[r²SCAN] AgCuHgSiS4 (I-4): C11 = 94.7 GPa, C12 = 64.4 GPa, C13 = 61.5 GPa, C33 = 85.5 GPa, C44 = 27.8 GPa, C66 = 32.2 GPa
[r²SCAN] Er4Na5Si4O16F (No. 82): C16 = -8.6 GPa
[r2SCAN+rVV10 and r2SCAN] CrCu2S4 (No. 111): C11 = 119 GPa, C12 = 18.2 GPa, C13 = 9.3 GPa, C33 = 34.2 GPa, C44 = 8.3 GPa, C66 = 19.9 GPa
[r2SCAN and PBEsol+U] defect chalcopyrite Ga2CoS4: C11 = 73.1 GPa, C12 = 37.2 GPa, C13 = 39.2 GPa, C33 = 81.2 GPa, C44 = 43.4 GPa, C66 = 44.9 GPa
[r²SCAN] SnIrV (No. 216): C11 = 258 GPa, C12 = 142 GPa, C44 = 57.0 GPa
[r2SCAN+rVV10 and r2SCAN] Au2SrSiSe4 (No. 23): C11 = 83.4 GPa, C12 = 18.6 GPa, C13 = 33.2 GPa, C22 = 50.8 GPa, C23 = 24.8 GPa, C33 = 33.8 GPa
[r2SCAN+rVV10 and r2SCAN] BaHgSe2 (Pmc21): C44 = 23.9 GPa, C55 = 14.5 GPa, C66 = 17.6 GPa
[r2SCAN+rVV10 and r2SCAN] LaSrAsS (No. 160): C11 = 110 GPa, C12 = 32.2 GPa, C13 = 38.9 GPa, C33 = 91.3 GPa, C44 = 45.2 GPa, C14 = 11.4 GPa